Calculated properties

* La$_2$RhC (space group Immm, orthorhombic): HSE06 (remark: doubtful: it includes the strain energy of another functional's geometry) formation enthalpy -0.42 eV per atom
* Ba4Cu3Au (space group P-6m2): PBEsol formation enthalpy -0.19 eV per atom